First-principles data

We ran DFT-PBEsol on the (001) surface of MnP-type PdSi (Pnma) (12.2 Å film) and found that its mean nearest-neighbour distance is 2.418 angstrom, its film thickness t from the outermost nuclear positions is 10.96 angstrom and its separation of the closest pair of atoms is 2.404 angstrom.
We ran DFT (LDA) on the (101) surface of YOCl (P4/nmm) (13.2 Å film) and found that its mean nearest-neighbour distance is 2.386 angstrom, its film thickness t from the outermost nuclear positions is 14.28 angstrom and its separation of the closest pair of atoms is 2.104 angstrom.
We ran DFT-PBE on a 2D sheet of Mg1 S3 Sb1 and found that its mean nearest-neighbour distance is 2.435 angstrom, its z$_{max}$ − z$_{min}$ of the atomic positions is 3.440 angstrom, its a-axis length is 6.444 angstrom and its average distance d$_{avg}$ from S to the 3 nearest atoms is 2.578 angstrom.
When the (100) surface of manganese phosphide MnP (No. 62) (thickness t = 7.8 Å) is calculated with DFT (LDA) (remark: doubtful), the mean nearest-neighbour distance is 2.222 angstrom, the film thickness t from the outermost nuclear positions is 6.976 angstrom and the separation of the closest pair of atoms is 2.199 angstrom.
We ran DFT-PBEsol on the (101) surface of copper thallium selenide Cu$_{2}$TlSe$_{2}$ (No. 139) (thickness t = 3.7 Å) and found that its mean nearest-neighbour distance is 2.461 angstrom, its film thickness t from the outermost nuclear positions is 2.523 angstrom and its separation of the closest pair of atoms is 2.283 angstrom.
When the (010) surface of copper selenide CuSe$_{2}$ (No. 58) (thickness t = 6.1 Å) is calculated with DFT-PBEsol, the mean nearest-neighbour distance is 2.418 angstrom, the film thickness t from the outermost nuclear positions is 4.489 angstrom and the separation of the closest pair of atoms is 2.410 angstrom.
When tetragonal magnesium silver copper arsenide Mg2AgCuAs2 (001) (P-4m2, #115) (19.9 Å thick film) is calculated with DFT-PBE, the mean nearest-neighbour distance is 2.717 angstrom, the film thickness t from the outermost nuclear positions is 17.28 angstrom and the separation of the closest pair of atoms is 2.659 angstrom.
We ran DFT-PBE on the (100) surface of NiAgIn4 (I422) (6.8 Å film) and found that its mean nearest-neighbour distance is 2.682 angstrom, its film thickness t from the outermost nuclear positions is 5.715 angstrom and its separation of the closest pair of atoms is 2.634 angstrom.
When the (001) surface of beta-ZrSi (Cmcm) (13.1 Å film) is calculated with DFT-PBEsol, the mean nearest-neighbour distance is 2.563 angstrom, the film thickness t from the outermost nuclear positions is 11.40 angstrom and the separation of the closest pair of atoms is 2.418 angstrom.
When the (0001) surface of corundum-type In2O3 (R-3c) (7.4 Å film) is calculated with DFT-r2SCAN, the mean nearest-neighbour distance is 2.067 angstrom, the film thickness t from the outermost nuclear positions is 4.949 angstrom and the separation of the closest pair of atoms is 1.990 angstrom.
We ran DFT-PBEsol on a 2D sheet of In6 S5 Te1 and found that its mean nearest-neighbour distance is 2.543 angstrom, its z$_{max}$ − z$_{min}$ of the atomic positions is 5.502 angstrom, its a-axis length is 6.752 angstrom, its average distance d$_{avg}$ from Te to the 3 nearest atoms is 2.795 angstrom and its average distance d$_{avg}$ from S to the 3 nearest atoms is 2.521 angstrom.
When the (11$\bar{2}$0) surface of trigonal Ti$_{2}$C (No. 166) (thickness t = 6.2 Å) is calculated with DFT-PBE, the mean nearest-neighbour distance is 2.045 angstrom, the film thickness t from the outermost nuclear positions is 4.595 angstrom and the separation of the closest pair of atoms is 2.004 angstrom.
When the (100) surface of TiFeB2 (Pmn21) (6.0 Å film) is calculated with DFT-PBE (remark: not the ground state), the mean nearest-neighbour distance is 1.962 angstrom, the film thickness t from the outermost nuclear positions is 4.626 angstrom and the separation of the closest pair of atoms is 1.736 angstrom.
We ran DFT-PBEsol on the (110) surface of cubic InN (thickness t = 5.3 Å) and found that its mean nearest-neighbour distance is 2.082 angstrom, its film thickness t from the outermost nuclear positions is 3.629 angstrom and its separation of the closest pair of atoms is 2.053 angstrom.
When the (0001) surface of dhcp Co (thickness t = 9.9 Å) is calculated with DFT-PBEsol, the mean nearest-neighbour distance is 2.400 angstrom, the film thickness t from the outermost nuclear positions is 7.850 angstrom and the separation of the closest pair of atoms is 2.388 angstrom.
When the (100) surface of indium gallium arsenide InGa$_{2}$As$_{3}$ (No. 119) (thickness t = 6.2 Å) is calculated with DFT-PBE, the mean nearest-neighbour distance is 2.535 angstrom, the film thickness t from the outermost nuclear positions is 4.771 angstrom and the separation of the closest pair of atoms is 2.497 angstrom.
We ran DFT-PBE on the (11$\bar{2}$0) surface of ordered In$_{0.5}$Ga$_{0.5}$Bi (No. 156) (thickness t = 7.0 Å) and found that its mean nearest-neighbour distance is 2.823 angstrom, its film thickness t from the outermost nuclear positions is 5.346 angstrom and its separation of the closest pair of atoms is 2.764 angstrom.
When the (100) surface of Zr4TiC5 (C2/m) (14.2 Å film) is calculated with DFT-PBE, the mean nearest-neighbour distance is 2.212 angstrom, the film thickness t from the outermost nuclear positions is 12.96 angstrom and the separation of the closest pair of atoms is 1.995 angstrom.
When the (100) surface of copper manganese arsenide CuMnAs (No. 129) (thickness t = 7.1 Å) is calculated with DFT-PBEsol (remark: not the ground state), the mean nearest-neighbour distance is 2.413 angstrom, the film thickness t from the outermost nuclear positions is 5.703 angstrom and the separation of the closest pair of atoms is 2.393 angstrom.
When the (010) surface of NbWGe2Si2 (Cm) (8.2 Å film) is calculated with DFT-PBEsol, the mean nearest-neighbour distance is 2.591 angstrom, the film thickness t from the outermost nuclear positions is 6.690 angstrom and the separation of the closest pair of atoms is 2.514 angstrom.
We ran DFT-PBEsol on the (101) surface of θ-Al$_{2}$Cu (thickness t = 9.4 Å) and found that its mean nearest-neighbour distance is 2.499 angstrom, its film thickness t from the outermost nuclear positions is 8.128 angstrom and its separation of the closest pair of atoms is 2.429 angstrom.
We ran DFT-PBE on the (010) surface of Ni-Al compound NiAl$_{2}$ (No. 11) (thickness t = 5.6 Å) and found that its mean nearest-neighbour distance is 2.376 angstrom, its film thickness t from the outermost nuclear positions is 4.274 angstrom and its separation of the closest pair of atoms is 2.340 angstrom.
When the (11-20) surface of ScAlN2 (P3m1) (5.0 Å film) is calculated with DFT-PBEsol, the mean nearest-neighbour distance is 1.890 angstrom, the film thickness t from the outermost nuclear positions is 3.470 angstrom and the separation of the closest pair of atoms is 1.817 angstrom.
We ran DFT-PBEsol on the (110) surface of L10 NiFe (No. 123) (thickness t = 14.0 Å) and found that its mean nearest-neighbour distance is 2.450 angstrom, its film thickness t from the outermost nuclear positions is 12.22 angstrom and its separation of the closest pair of atoms is 2.423 angstrom.